{"compound": "Pt2STe", "space_group": "P21/m", "method": "GGA-PBEsol", "atomic volume [Å³/atom]": 20.3}
{"compound": "Al₃Ga₃AsP₅", "space_group": "Cm", "method": "revPBE+D3(BJ)", "remark": "doubtful: it includes the strain energy of another functional's geometry", "mixing enthalpy with respect to Cm GaAlAs₂ and Cm GaAlP₂ [meV per atom]": 0.101}